| compound | system | functional | remark | equivalent single-line IR intensity of the bleach (peak-height basis, per cell) [km/mol] |
|---|---|---|---|---|
| (101) surface of α-cristobalite SiO₂ with 4.9 Q³ silanols/nm² | loss peak (mostly the O-H stretch of weakly hydrogen-bonded OH bonded to Si; the higher in wavenumber of 2 such) in the infrared difference spectrum (after less before, reacting groups only, field normal to the surface, 20 cm-1 line width) of the step O-H* + Hf(MeCp)2Me(OMe) → O-Hf(MeCp)Me(OMe)* + MeCpH, 1.6 nm² cell | r2SCAN+rVV10 | not checked against measurements; the product may have lower forms | 8.9 |